rev-vdW-DF2 gives chemisorbed O on ferromagnetic Ni(111) (adsorbate density 4.2 O nm⁻² (2/cell), lowest-energy position of the weakest-bound atom, remaining adsorbates on the surface) a largest O-induced displacement of a host atom (all O atoms in the cell combined) of 0.08 Å and a host deformation energy E_def (per cell, all O atoms combined) of 0.12 eV.
r2SCAN meta-GGA predicts that a Ga atom (bonded to 4 O; 3.64 Å from the defect) at interstitial H (charge -1; as H on metal; nearest metals Zn at 1.6 Å, Zn at 2.0 Å, Zn at 2.7 Å, Zn at 2.9 Å and Zn at 3.0 Å) in amorphous Ga-Zn oxide (Ga:Zn = 1:2) (remark: not checked against measurements; a learned potential made the glass; usually not the lowest form at this charge; includes a lasting rearrangement of the glass; without the cell's charged background, about 0.2 eV higher per unit of positive charge; with the core hole its sign may differ) has a Ga 1s BE shift (initial state only) vs. mean Ga BE of the defect-free film of 0.02 eV and a Ga 1s binding energy shift without final-state effects, relative to the same atom in the absence of the defect of 0.03 eV.
RPBE on r2SCAN+rVV10 geometries predicts that a ferroelectric Pca2_1 Hf0.5Zr0.5O2(001) film sandwiched between W(110) electrodes under short-circuit conditions (8 cation planes thick, ordered alloy, bcc W strained to fit the film, abrupt single-domain model, polarization counted from cubic fluorite, with 1 O added for each outermost cation at its top interface, at the bottom electrode) (remark: the same calculation in r2SCAN+rVV10 missed its lab check; includes any change in the interface's bonding) has an electron barrier with polarization pointing away from the electrode minus that with it pointing toward the electrode of -0.53 eV.
HSE06 hybrid DFT gives H-containing Pt_Si complex near the SiO2/Si(001) interface (model no. 3) (3.4 Å on the silicon side of interface no. 1) (remark: one site in one model; not checked against measurements) a binding energy (positive = bound) relative to interstitial H located 8.3 Å into the Si, with the Fermi level at the Si valence band maximum of 1.06 eV, a H binding energy referenced to an interstitial site 8.3 Å inside the Si (Fermi level at the center of the Si bandgap, positive if favorable) of 1.48 eV and an energy gained on trapping H from an interstitial site 8.3 Å deep in the Si with E_F at the bottom of the Si conduction band of 1.59 eV.
CCSD(T)//ωB97X-D3(BJ) gives the gas-phase reaction e + HfCl3(O2CH) → HfCl3 + O2CH⁺ + 2e with rearrangement of the cation (remark: not checked against measurements) a thermochemical onset at 0 K of 13.21 eV.
LAK on r2SCAN geometries gives an O atom (bonded to 2 In and 2 Zn; 2.62 Å from the defect) at an O vacancy with one H 3.4 Å away (charge -1; as H on metal; the missing O was bonded to 3 In and 1 Zn; the metals nearest to the vacant site are Zn at 1.6 Å, In at 1.9 Å, In at 1.9 Å, In at 2.8 Å and In at 3.4 Å) in amorphous ternary oxide containing indium and zinc in a mole ratio of 1 to 1 (remark: such values missed their lab check; a learned potential made the glass; it may ionize in a larger cell; metals trap two of the electrons, and in HSE06 such forms are almost never as stable as charge +1) a NQCC C_Q for ¹⁷O of 1.92 MHz.
r2SCAN+rVV10 gives the band of the C-C stretch of CH3 bonded to C (mixed with the rock of CH3 bonded to C; the higher in wavenumber of 2 such; 3 modes per cell) at the reacting site after the step O-H* + Hf(OiPr)4 → O-Hf(OiPr)3* + iPrOH on alpha-cristobalite SiO2 (101) surface carrying 4.9 × 10¹⁴ single silanols/cm² (cell area 1.6 nm²) (remark: such values missed their lab check in r2SCAN+rVV10; the product may have lower forms) a position of the band's lowest-lying mode in the harmonic approximation of 1147 1/cm and a harmonic wavenumber of the highest mode in the band of 1156 1/cm.
r2SCAN+rVV10 gives the reaction In* + 3 F* + 3 Hacnac(g) → In vacancy + In(acnac)3(g) + 3 HF(g) (acnac = 4-iminopent-2-en-2-olate) at a top In atom (originally bonded to 6 F) on InF3 (01-12) (1.17 nm² surface cell) (remark: this method missed its lab check on which materials etch) an overall reaction energy, normalised to the number of atoms removed of 3.86 eV.
TASK predicts that Sn_Ga near the a-HfO2/a-InGaZnO4 interface (at a depth of 1.1 Å in amorphous InGaZnO4 from interface 1) (remark: one site in one model; shallow levels aren't counted; a lower state of another sort isn't counted) has a stable defect charge from VBM to CBM of amorphous InGaZnO4 of 1 e.
PBEsol on HSE06 geometries predicts that an As–Sc defect pair (AsN–ScGa) in hexagonal gallium nitride (charge state +2, S = 1, approximately Cs symmetry) has a total spin-up minus spin-down population of the As atoms of 0.61 electrons, a total spin-up minus spin-down population of the Ga atoms of 0.22 electrons, a total spin-up minus spin-down population of the N atoms of 1.16 electrons and a total spin-up minus spin-down population of the Sc atoms of 0.01 electrons.
r2SCAN+rVV10 predicts that the reaction F* + SiF3* → SiF4 (ligand's removal by a reducing agent's fragment; following SiF4 → SiF3* + F*; the grafted Si is bonded to one Co of the surface) on clean Co(0001) (0.84 nm² surface cell) (remark: not checked against measurements) has an energy barrier of 0.72 eV and a barrier for the back reaction of the adsorbed products of 0.01 eV.
r2SCAN meta-GGA predicts that a Ca–vacancy defect pair (CaAl–VAl) in theta-alumina (at the lowest point of the migration energy curve) (remark: depends on the cell's size; a rival form or path lies close; an unsure charge correction; not checked against measurements) has a ΔV_rel (q = -4, E_F = E_V) of 12.6 Å^3 and a relaxation volume at charge -4, Fermi level at the bottom of the conduction band of -16.2 Å^3.
optB88-vdW//rev-vdW-DF2 gives the reaction Ni(EtCp)2* → Ni(cyclo[C(CHCH3)CHCHCHCH])(EtCp)* + H* on Ni/Si-terminated NiSi(010) (axes b < a < c) (remark: this method puts whole depositions too far uphill; an adsorbate's ring lies on the surface, and has nearly left its metal) a ΔE_rxn (species adsorbed separately) of -1.28 eV.
TASK predicts that interstitial O near the a-Al2O3/a-In3GaZn2O8 interface (1.5 Å inside a-Al2O3 from interface 2, coordinated by 2 O (q = +2) or by 2 Al and 1 Ga (q = -2)) (remark: one site in one model; the glass itself may hold the carrier; the defect moves or rebonds away from this site; its depth differs with its charge; the same calculation in HSE06 missed its lab check) has a (0/-2) charge transition level above the VBM of amorphous In3GaZn2O8 of 0.44 eV.
r2SCAN+rVV10//rev-vdW-DF2 gives the reaction Ir(cod)(Cp)* → Ir(cod)* + (Cp)* on Ir(111) precovered with 5.6 CO per nm² (1.61 nm² cell, cod: 1,5-cyclooctadiene) (remark: the same calculation in rev-vdW-DF2 missed its lab check on clean surfaces' barriers; the path may rise further; only an estimate, as no saddle converged) an E_a from the adsorbed reactant of 0.51 eV.
RPBE on r2SCAN geometries gives Mg hopping between interstitial positions in hexagonal vanadium aluminum carbide (P63/mmc, #194) (remark: not checked against measurements; a structure wasn't relaxed in its final electronic state) a barrier to migration parallel to the (001) plane of 0.42 eV, an E_m (3D), upper bound of 6.82 eV, a transition-state solution energy of Mg, highest saddle, vs. elemental bulk Mg of 4.81 eV, a true interstitial energy above the ground-state configuration on a host lattice site of 0.22 eV and an E_m for the direct interstitial mechanism, solute never residing on a host site of 0.21 eV.
PBEsol on HSE06 geometries predicts that a S–Zr defect pair (SN–ZrAl) in wurtzite aluminum nitride (charge 0, spin 1, about C3v symmetry, nucleus: Zr with 4 N at 2.12 to 2.46 Å and 1 S at 2.43 Å, part of the defect and with the most spin) has a local spin population from Voronoi analysis of 0.928 electrons.
TASK predicts that a regular Si-Si bond with added OH near the interface of SiO2 on Si0.75Ge0.25(001) strained to Si (Si0.75Ge0.25 side of interface 1, d = 1.6 Å) (remark: one site in one model; a lower structure may be missing; its depth differs with its charge; the same calculation in HSE06 missed its lab check) has an energy of the +1/-1 transition level relative to the valence-band edge of Si0.75Ge0.25 of 0.69 eV.
r2SCAN meta-GGA predicts that an O atom (bonded to 3 Ga; 3.77 Å from the defect) at interstitial H (charge -1; as a hydroxyl; nearest metals Ga at 2.4 Å, Zn at 2.7 Å, Ga at 2.7 Å, Ga at 3.0 Å and Zn at 3.1 Å) in amorphous Ga-Zn oxide (Ga:Zn = 2:1) (remark: not checked against measurements; a learned potential made the glass; metals trap two of the electrons; without the cell's charged background, about 0.2 eV higher per unit of positive charge; with the core hole its sign may differ) has an O 1s BE shift (initial state only) vs. mean O BE of the defect-free film of -0.41 eV and an O 1s binding energy shift without final-state effects, relative to the same atom in the absence of the defect of -0.77 eV.
r2SCAN meta-GGA gives C hopping between interstitial positions in tetragonal ruthenium dioxide (P42/mnm, #136) (remark: not checked against measurements; run without spin, though r2SCAN would give the crystal moments; one hop wasn't confirmed by a DFT saddle, so a barrier may be higher) a migration barrier for 3D diffusion without ZPE correction of 1.39 eV and a migration energy for three-dimensional diffusion including zero-point energy of 1.36 eV.
TASK gives regular As-As bond + N, near the Al2O3/In0.5Ga0.5As(001) interface, As-terminated (1.2 Å beneath the top (001) surface of In0.5Ga0.5As, As-terminated, in contact with Al2O3, interface 1) (remark: one site in one model; one charge is only metastable; includes a wider rearrangement of the stack; the same calculation in HSE06 missed its lab check) an energy of the 0/-1 transition level relative to the valence-band edge of In0.5Ga0.5As of -0.41 eV.
PBEsol ΔSCF on r2SCAN+rVV10 geometries gives a surface Zn atom (bonded to F and 2 O, and to Cl of the adsorbate; 1.0 Å below the adsorbate-free surface's top heavy atom) beside reacted SiCl4 (split into Cl3Si (on O) and Cl (on Zn)) on fluorinated wurtzite ZnO(10-10) slab, 11.9 F per nm² (coverage = 0.75/nm2) (remark: its lab check passed, but had no case like this; the surface is metastable, as it has a lower form; other products may be lower) a Zn 2p3/2 chemical shift referenced to the substrate's own Zn 2p3/2 line of 0.60 eV.
r2SCAN ΔSCF predicts that an O atom (neighbours Ga at 1.88 Å (which has 4 O), Ga at 1.90 Å (5 O), Ga at 1.91 Å (4 O); 2.16 Å from the defect) at an O vacancy (charge +2; the missing O was bonded to 2 Ga and 1 Zn; nearest metals Ga at 2.1 Å, Ga at 2.5 Å, Zn at 2.6 Å, Ga at 2.9 Å and Ga at 3.3 Å) in amorphous Ga-Zn oxide (Ga:Zn = 5:1) (remark: not checked against measurements; a learned potential made the glass; includes a lasting rearrangement of the glass; without the cell's charged background, about 0.2 eV higher per unit of positive charge) has an O 1s BE shift vs. mean O BE of the defect-free film of 0.88 eV.
rev-vdW-DF2 gives an ordered monolayer of the carboxylic acid C12H22O2 (R-COOH → RCOO* + H*, R = undec-10-enyl, H* on a surface anion) on clean (001) surface of monoclinic WO3 (molecular coverage 1.84 nm⁻², 1 per periodic cell) (remark: this kind of calculation missed its lab check; such changes were mostly too negative; protons moved, so the layer isn't quite the equation's product) a Φ_coated − Φ_uncoated (step in E_vac at zero band bending) of -1.26 eV.
r2SCAN-D4/SMD//B3LYP-D4 predicts that the SiH2(OH)-SiH3 silicon model cluster with its Si-Si bond oxidized by H2O2 + F⁻ in aqueous solution (1 mol dm⁻³ preassociated etchant, 3 further water molecules treated explicitly, oxidation in more than one elementary step) (remark: this method missed its lab check; the change with temperature is unreliable) has a lg(k/s⁻¹) per bond from Eyring theory at 80 °C and c(preassociated etchant) = 1 mol/L of 4.1.
r2SCAN ΔSCF on r2SCAN+rVV10 geometries gives a surface O atom (bonded to 2 Hf, and to Si of the adsorbate; 0.1 Å above the adsorbate-free surface's top heavy atom) beside reacted SiMe2Cl2 (split into C2H6ClSi (on Hf and O) and Cl (on Hf)) on bare monoclinic HfO2(-111) (coverage 0.76 per nm²) (remark: its lab check passed, but had no case like this; other products may be lower) an O 1s binding energy (referenced to the vacuum level of the adsorbate-free surface, calibrated to one measured line) of 536.54 eV, an O 1s chemical shift referenced to the substrate's own O 1s line of 1.05 eV, an O 1s XPS shift due to initial-state effects, measured from the substrate's own peak of 0.36 eV and a relaxation contribution to the O 1s chemical shift with respect to the substrate peak of 0.69 eV.
ωB97M-V/SMD//B3LYP-D4 with no outer waters predicts that the conversion of aqueous [Ru(CH2N5)(H2O)5]⁺ and CH2N5⁻ into dissolved [Ru(CH2N5)2(H2O)4] plus H2O (ligand, in any protonation state: 5-aminotetrazolate) (remark: this method missed its lab check; the method's mean absolute error on like measurements is 9.3 log units) has a log10 of the stability constant at 25 °C of 10.8 and a standard reaction Gibbs energy at 25 °C of -61.6 kJ/mol.
r2SCAN ΔSCF on r2SCAN+rVV10 geometries predicts that a C atom (bonded to H, 2 C and Pt) of intact adsorbed Pt(MeCp)Me3 on clean GaAs(110) slab (coverage = 0.74/nm2) (remark: its lab check passed, but had no case like this; partly dissociated, with a bond stretched by over 18%) has a C 1s binding energy (referenced to the vacuum level of the adsorbate-free surface, calibrated to one measured line) of 288.91 eV.
PBEsol on HSE06 geometries gives a Si–H defect pair (Si_B–H_i) in c-boron nitride (charge +1, spin 1/2, about C3v symmetry, nucleus: Si with 1 H at 1.63 Å and 4 N at 1.70 Å, part of the defect, 1.63 Å from the atom with the most spin) (remark: this charge is never the stable one; the isotropic part lacks core polarization) an isotropic ²⁹Si hyperfine parameter A_iso of 4.42 MHz and a ²⁹Si anisotropic hyperfine parameter b (with A∥ = a + 2b) of -8.35 MHz.
rev-vdW-DF2//r2SCAN+rVV10 predicts that the reaction Ag* + Cl* + HBr(g) → Ag vacancy + AgBr(g) + HCl(g) at a top Ag atom (originally bonded to 4 Cl) on AgCl (100) (1.81 nm² surface cell) (remark: r2SCAN+rVV10 missed its lab check on which materials etch; the whole slab distorted, so it may not be the real surface) has an overall reaction energy, normalised to the number of atoms removed of 2.08 eV.
PBEsol on HSE06 geometries predicts that a substitutional Pd impurity at the Ti site (PdTi) in tetragonal strontium titanate (I4/mcm, #140) (charge -2, spin 1, about Ci symmetry, nucleus: Ti with 6 O at 1.80 to 2.02 Å, 3.9 Å from the atom with the most spin, mean of 4 alike) (remark: hardly checked against measurements for such a metal; some of the distortion may be the host's own; the orbital term is left out, and may be large) has an axial component of the ⁴⁷Ti hyperfine tensor, (A∥ − a_iso)/2 of -0.83 MHz.
r2SCAN with half a core hole predicts that an O atom (neighbours In at 2.05 Å (which has 4 O), In at 2.08 Å (5 O), In at 2.13 Å (6 O)) in InGaZnO4 in a low-density amorphous state at 5.24 g/cm³ (non-defective cell, melt-quench realization 8, spectrum broadened by 1 eV, photon energies calibrated using the experimental ZnO peak) (remark: such values missed their lab check; a learned potential made the glass) has an O K-edge onset energy (σ = 0.25 Mb) of 531.37 eV, a normalized first moment of the O K-edge XAS spectrum over 528–548 eV of 538.16 eV, an energy of the 1st of 2 peaks in the oxygen K-edge X-ray absorption spectrum of 533.8 eV and an O K-edge NEXAFS peak energy (2nd peak out of 2) of 537.3 eV.